First-principles data

We ran r²SCAN+rVV10 on NaLi₂BiCl₆ in R3̄ and found that its E_form is -1.74 eV per atom.
We ran DFT (r2SCAN) on a (0001)-oriented surface of Nb₂HSe₄ in P6̄m2 and found that its E_surf is 0.04 J/m^2.